Calculated properties

Task: estimate the PBEsol ΔSCF on r²SCAN+rVV10 geometries result for an F atom (bonded to Ga and In of the surface) of reacted NF3 (split into F2N (on As) and F (on Ga and In)) on bare (110) face of In0.5Ga0.5As (surface coverage 0.69 nm⁻²) (remark: its lab check passed, but had no case like this; the alloy is an ordered stand-in; other products may be lower).
Answer: core-level F 1s binding energy (from the vacuum level of the adsorbate-free surface, calibrated to one measured line) 689.17 eV

Q: What does HSE06 on r²SCAN geometries give for an In atom (bonded to 5 O; 3.53 Å from the defect) at an O vacancy holding one H (charge -1; as H on metal; the missing O was bonded to 3 In and 1 Zn; nearest metals In at 1.8 Å, In at 2.3 Å, Zn at 2.7 Å, In at 3.7 Å and In at 3.8 Å) in amorphous In-Zn oxide (In:Zn = 2:1) (remark: such values missed their lab check, which had only other elements; a learned potential made the glass; it may ionize in a larger cell; metals trap two of the electrons, and in HSE06 such forms are almost never as stable as charge +1; the sign means little, as η is near 1)?
A: The quadrupole coupling C_Q of ¹¹⁵In is -262 MHz.

Q: What does DFT (r2SCAN) give for substitutional beryllium on an palladium site in a-Pd80Si20 (site-averaged) (remark: this method missed its lab check; a learned potential made the glass; some hops differ from the host atom's; only 2 sites gave a value; sites were chosen for an easy hop of the host's atom)?
A: The activation energy of the vacancy hop relative to Pd's own (barrier difference less binding) is 0.02 eV.

Q: What does DFT (r2SCAN) give for Zn on N's site in TiTaN2 (I41/amd) (an ordered alloy)?
A: The Bader charge of Zn is -1.19 e, the magnetic moment of Zn is 0 μB, the relaxation volume is 12.3 Å³, the shortest Zn-Ti distance is 2.29 Å and the shortest Zn-Ta distance is 2.36 Å.

Q: What does transition-state theory on HSE06-D3(BJ)//r²SCAN+rVV10 give for the reaction GeH3CH3(g) → GeH2CH3* + H* (dissociative adsorption) at facing atoms of two dimer rows (bare Si and bare Si) on clean Si(001)-2×1 (2.36 nm² cell) (remark: r2SCAN+rVV10 missed its lab check on barriers; a state with two lone dangling bonds may have a lower, spin-polarized form; the saddle may be that of another motion)?
A: The log10 of the rate of crossing the barrier in s⁻¹ (from the gas at 1 Torr, per free site, 1000 °C) is 4.3.

Task: estimate the ωB97M-V/SMD//B3LYP-D4 result for the first transition state for breaking the Ge-Si bond between GeH3 and SiH3 (SiGe cluster model) by OH⁻ in the presence of N(CH3)4⁺ in water (3 further explicit waters, etchant at 1 mol/L, its parts already together, direct path with no adduct; at this point: Ge-O forms and Ge-Si breaks).
Answer: Ge-Si Wiberg bond order (bond to the leaving group) 0.33, intrinsic atomic orbital charge on the central Ge 0.69 e, intrinsic atomic orbital charge on the leaving Si -0.19 e and Ge-O Wiberg bond order (forming bond) 0.57

Task: estimate the transition-state theory on r²SCAN+rVV10 result for one H2O molecule in non-crystalline MgAl2O4 (in the limiting constriction of one cell, whose centre lies 1.65 Å from the nearest atom of the undistorted network, shortest contact 1.27 Å for H···O) (remark: not checked against measurements; a learned potential made the glass; bonds of the glass change; for the intact gas, which may also react with the glass; the gas reacts beyond the saddle; uncertain by an order of magnitude or more; a real film may be far more permeable).
Answer: log10 of the permeability in mol/(m s Pa) (that cell's, dilute gas, 25 °C) -50.3, log10 of the permeability in mol/(m s Pa) (that cell's, dilute gas, 200 °C) -37.9 and log10 of the permeability in mol/(m s Pa) (that cell's, dilute gas, 400 °C) -31.6

Q: What does rev-vdW-DF2 give for ZrCp2 adsorbed on Al-terminated D023-ZrAl3(110)?
A: The net Bader charge on the adsorbate is -0.05 e, the work function change on adsorption (one adsorbate per 2.45 nm²) is -0.27 eV and the highest harmonic wavenumber of the adsorbate is 3152 cm-1.

Q: What does r²SCAN ΔSCF give for an O atom (of a hydroxyl; neighbours Ga at 1.91 Å (which has 4 O), Ga at 1.94 Å (5 O); H at 0.970 Å; 0.97 Å from the defect) at interstitial H (charge +1; as a hydroxyl; nearest metals Ga at 2.4 Å, Ga at 2.5 Å, Ga at 2.9 Å, Ga at 3.0 Å and Ga at 3.0 Å) in amorphous Ga-Zn-O with Ga:Zn = 5:1 (remark: a learned potential made the glass; without the cell's charged background, about 0.2 eV higher per unit of positive charge)?
A: The core-level O 1s binding-energy shift (relative to its element's mean in the defect-free film) is 1.72 eV.

Task: estimate the optB88-vdW//rev-vdW-DF2 result for the reaction Co(iPr-amd)2(g) + 5 SiH2Cl2(g) → CoSi2(s) + 3 SiCl2(g) + 6 C2H2(g) + 4 HCN(g) + 12 H2(g) + 4 HCl(g) (iPr-amd: N,N'-diisopropylacetamidinate) (remark: this method missed its lab check, putting depositions too far uphill).
Answer: electronic reaction energy 30.08 eV, reaction free energy with each gas at 1 bar (200 °C) 11.24 eV, reaction free energy with each gas at 1 bar (300 °C) 7.98 eV and reaction free energy with each gas at 1 bar (400 °C) 4.69 eV

Task: estimate the DFT (r2SCAN) result for an interstitial O atom near the interface of a HfO2 layer on Si(001) (0.9 Å into the amorphous HfO2 from interface 2, the lower (001) face of Si against HfO2, bonded to 1 Hf + 1 Si at charge 0, bonded to 1 Hf + 1 Si at charge -2) (remark: one site in one model; one charge is only metastable; its rebonding leaves an atom further out short of a bond; the defect moves or rebonds away from this site; the same calculation in HSE06 missed its lab check).
Answer: transition level above valence band of Si (0/-1) 2.96 eV

Task: estimate the r²SCAN with semicore states result for a Zn atom (bonded to 4 O at 1.91 to 2.01 Å) (the higher in coupling of 2 such) in In-Ga-Zn oxide (amorphous, 5:1:6 metal atomic ratio) (undefected host, quenched structure no. 7) (remark: such values missed their lab check; a learned potential made the glass).
Answer: quadrupole coupling C_Q of ⁶⁷Zn 22.3 MHz

Task: estimate the PBEsol on r²SCAN+rVV10 geometries result for (001)-oriented polar orthorhombic Hf0.5Zr0.5O2 (space group Pca2_1) between short-circuited (110)-oriented molybdenum electrodes (8 cation planes thick, ordered alloy, bcc Mo strained to fit the film, abrupt single-domain model, polarization relative to cubic fluorite, Nb replacing the metal in the top electrode's first plane, P pointing away from the top interface) (remark: not checked against measurements).
Answer: out-of-plane electric field in the film (negative if it opposes the polarization) 3.0 MV/cm

Q: What does r²SCAN on r²SCAN+rVV10 geometries give for an N atom (in C4H13HfN2O; bonded to 2 C and Hf, and to Hf of the surface) of the adsorbed product of the step O-Hf(NMe2)3* + H2O → O-Hf(NMe2)2(OH)* + HNMe2 (earlier: Hf(NMe2)4 binds at O-H and loses NMe2 as HNMe2) on amorphous HfO2 surface at a coverage of 6.7 OH per nm² (surface coverage 0.84 nm⁻²) (remark: one small patch, and a learned potential made the glass; the product may have lower forms)?
A: The Bader charge of N (ground state) is -1.31 e, the Bader charge of N (with the core hole, counting its charge) is -1.22 e and the adsorbate's gain of Bader electrons with the core hole (which overstates the charge transfer) is 0.21.

Task: estimate the LAK on r²SCAN geometries result for phosphorus-doped ZnTe (F-43m) with a dopant concentration of 5.6×10²⁰ atoms/cm³ (3.12% of the tellurium replaced) (ordered neutral dopants, r2SCAN+rVV10 lattice parameters of the pristine host, spin-orbit coupling neglected) (remark: not checked against measurements).
Answer: Fermi level below the valence band edge (undoped host with as many holes in jellium) 0.161 eV

Q: What does LDA on r²SCAN+rVV10 geometries give for a t-Hf0.5Zr0.5O2 (112) slab in vacuum (P42/nmc, 8 cation layers) (indexed using lattice parameters 3.6, 3.6 and 5.2 Å, Hf planes alternating with Zr planes, 1 exchange(s) of type O → 2 F per 37 Å² on each of the two surfaces) (remark: not checked against measurements; it may have no barrier to the lower form; only metastable)?
A: The surface energy (mean of both faces, relative to the crystal and free HF and H2O at 0 K) is 0.48 J/m2, the energy relative to the bulk monoclinic (P21/c) phase and free HF and H2O at 0 K is 223.5 meV per cation and the magnitude of the difference between its faces' vacuum levels is 0.21 eV.

Q: What does harmonic transition-state theory on r²SCAN+rVV10//rev-vdW-DF2 give for the reaction Rh(MeCp)(chd)* → Rh(cyclo[CH2CHCHCHCHCH])(MeCp)* + H* on Rh(111) precovered with 7.6 O per nm² (1.57 nm² cell, chd: 1,3-cyclohexadiene) (remark: the same calculation in rev-vdW-DF2 missed its lab check on clean surfaces' barriers; the layer has a lower arrangement that the search missed; the layer rearranges into a higher form than its reference, and a lower one may exist; the search may have missed a lower arrangement of the layer; any barrier to entering the layer is left out; the slab's lower magnetic state isn't used; may be too fast, as any rise to the separated fragments isn't counted)?
A: The log10 of the reaction probability per collision from the gas (300 °C, if the layer doesn't block it) is 0.0.

Q: What does PBEsol on rescaled r²SCAN geometries give for a freestanding NW (wire axis ∥ [111], D = 1.26 nm) of Sc-Al compound ScAl (Pm-3m, cubic) (38 atoms per unit cell, composition Al19Sc19) (remark: this method missed its lab check on elements' work functions; partly reconstructed from the ideal cut)?
A: The work function is 3.54 eV.

Task: estimate the r²SCAN with semicore states result for a Zn atom (bonded to 4 O at 1.92 to 2.05 Å) (the lower in coupling of 2 such) in amorphous In-Ga-Zn oxide (In:Ga:Zn = 1:3:6) (defect-free, quenched sample 7) (remark: such values missed their lab check; a learned potential made the glass; the sign means little, as η is near 1).
Answer: quadrupole coupling C_Q of ⁶⁷Zn 21.8 MHz

Q: What does r²SCAN+rVV10 give for a parallel-plate capacitor of wurtzite-type Al0.67Sc0.33N(0001) with both Pt(111) plates grounded (8 cation planes thick, ordered alloy with zigzag chains of the rarer cation, fcc Pt strained to fit the film, abrupt single-domain model, with Sc in place of all the outermost cations at its top interface, at the bottom electrode) (remark: this method missed its lab check; includes any change in the interface's bonding)?
A: The change in the electron barrier on polarization switching (pointing away from the electrode minus toward it) is -0.15 eV and the effective screening length is -0.006 Å.

Task: estimate the rev-vdW-DF2 result for solid Hf(C6H10NO)2(NEt2)2 (C6H10NO has SMILES CN=C(C)C=C(C)[O-]) (molecular solid, C2/c, 2 f.u. per primitive cell, assumed isostructural with the zirconium analogue).
Answer: lowest optical phonon wavenumber at Γ 20 cm-1

Q: What does RPBE on rescaled r²SCAN geometries give for a freestanding NW (wire axis ∥ [0001], D = 0.65 nm) of Re (P6_3/mmc, hexagonal) (periodic cell containing 10 atoms) (remark: this method missed its lab check on elements' work functions)?
A: The work function is 4.17 eV.

Task: estimate the r²SCAN-D4/SMD//B3LYP-D4 with 12 explicit outer waters result for the complexation of aqueous [Ge(OH)4] by C9H7NO to form [Ge(C9H6NO)(OH)3] with loss of H2O (ligand, in any protonation state: 8-hydroxyquinolinate) (remark: not checked against measurements, and ωB97M-V/SMD's mean absolute error on binding constants is 2.5 log units).
Answer: log10 of the equilibrium constant at 25 °C 6.3

Q: What does r²SCAN with HSE06 band edges give for a Cd atom occupying a Nb lattice site (Cd_Nb) in ferroelectric LiNbO3 (remark: a charge may not be stable; the host's gap is unsure; the carriers probably lie mostly on the host's atoms)?
A: The transition level above valence band (+3/+2) is 0.97 eV, the transition level below conduction band (+3/+2) is 4.06 eV, the transition level above valence band (+2/+1) is 1.16 eV and the transition level below conduction band (+2/+1) is 3.87 eV.

Q: What does transition-state theory on HSE06-D3(BJ)//r²SCAN+rVV10 give for the reaction O-B(OiPr)2* + H2O → O-B(OH)(OiPr)* + iPrOH (co-reactant's ligand exchange; following O-H* + B(OiPr)3 → O-B(OiPr)2* + iPrOH; the grafted B is bonded to one O of the surface) on α-cristobalite SiO2(101) with 4.9 single silanols per nm² (1.63 nm² cell) (remark: r2SCAN+rVV10 missed its lab check on barriers; the products lie above the transition state)?
A: The log10 of the rate constant of crossing the barrier in s⁻¹ (from the adsorbed state, 300 °C) is 5.7 and the log10 of the rate constant of crossing the barrier in s⁻¹ (from the adsorbed state, 400 °C) is 6.5.

Task: estimate the result of a mean-field microkinetic model on optB88-vdW//rev-vdW-DF2 (worse than guessing on published processes) for thermal ALD of Ru on Ru(0001) using Ru(chd)(CO)3 and CH3CH2OH (doses: 10 Pa for 2 s then 100 Pa for 10 s, with 5 s purges, chd: 1,3-cyclohexadiene) (remark: this model missed its lab check; the model has no sink for the precursor's carbon, so any that stays limits growth; unlimited, CVD-like growth from an endless supply of gas, with solid C favoured; not yet steady).
Answer: net Ru growth per cycle (200 °C) 6.8 atoms/nm² and net Ru growth per cycle (300 °C) 45 atoms/nm²

Q: What does DFT (r2SCAN) give for a Ga atom (bonded to 4 O; 3.84 Å from the defect) at interstitial H (charge -1; as a hydroxyl; nearest metals Ga at 2.4 Å, Zn at 2.4 Å, Zn at 2.8 Å, Zn at 3.0 Å and Zn at 3.1 Å) in amorphous Ga-Zn-O with Ga:Zn = 1:5 (remark: not checked against measurements; a learned potential made the glass; metals trap two of the electrons, and in HSE06 such forms are almost never as stable as charge +1; includes a lasting rearrangement of the glass; without the cell's charged background, about 0.2 eV higher per unit of positive charge; with the core hole its sign may differ)?
A: The initial-state Ga 1s binding-energy shift (relative to its element's mean in the defect-free film) is -0.08 eV and the initial-state Ga 1s binding-energy shift (relative to the same atom without the defect) is -0.01 eV.

Q: What does DFT (r2SCAN) give for cubic BN (F-43m) with Si at 1.56% of the N positions and a dopant density of 1.3 × 10²¹ /cm³ (neutral dopant in a 3m configuration, repeated periodically, cell clamped at the dopant-free r2SCAN lattice, SO coupling ignored) (remark: not checked against measurements; another form is close in energy, and other methods may prefer it)?
A: The calculated mean energy of the second-lowest minority-spin impurity band in the gap (above the valence band edge) is 2.65 eV, the calculated bottom of the second-lowest minority-spin impurity band in the gap (above the valence band edge) is 2.41 eV, the calculated top of the second-lowest minority-spin impurity band in the gap (above the valence band edge) is 2.87 eV, the filling of the second-lowest minority-spin impurity band in the gap is 0.0 %, the share on Si of the second-lowest minority-spin impurity band in the gap is 27 % and the share on Si's neighbors of the second-lowest minority-spin impurity band in the gap is 33 %.

Task: estimate the TASK result for interstitial hydrogen near the interface of amorphous Al2O3 on (-201) β-Ga2O3 (0.2 Å into the β-Ga2O3 from interface 1, bonded to 1 O at charge +1, bonded to 3 Al at charge -1) (remark: one site in one model; one charge is only metastable; its depth differs with its charge; the same calculation in HSE06 missed its lab check).
Answer: transition level above valence band of β-Ga2O3 (+1/0) 5.71 eV

Q: What does DLPNO-CCSD(T)/CBS//B3LYP-D4 plus ωB97M-V/SMD solvation give for Si–C bond cleavage of Si(OH)F2–CH2SiH3, a SiC/SiCO cluster model, by two HF in aqueous solution (3 extra explicit H2O, [preassociated etchant] = 1 M, associative mechanism) (remark: this method missed its lab check; B3LYP-D4 and ωB97M-V disagree, so the saddle may be misplaced)?
A: The Gibbs energy barrier at 25 °C (largest rise from the reactants or any minimum reached first) is 143.4 kJ/mol and the log10 of the Eyring rate per bond in s⁻¹ (25 °C, 1 mol/L of preassociated etchant) is -12.3.

Task: estimate the LC-ωPBE-D3(BJ)/SMD//B3LYP-D4 result for the solution-phase reaction SiH3(NH2) + H2O → SiH2(OH)(NH2) + H2 (solvent: water) (1 molar in pure water, molecules treated as undissociated, explicit solvent omitted) (remark: checked against only a few measurements).
Answer: Gibbs energy of reaction at 25 °C -77.6 kJ/mol

Task: estimate the LAK on r²SCAN geometries result for an O atom (bonded to 1 In, 1 Ga and 2 Zn at 1.90 to 2.16 Å) in In-Ga-Zn oxide (amorphous, 4:1:1 metal atomic ratio) (undefected host, quenched structure no. 6) (remark: such values missed their lab check; a learned potential made the glass).
Answer: quadrupole coupling C_Q of ¹⁷O -2.98 MHz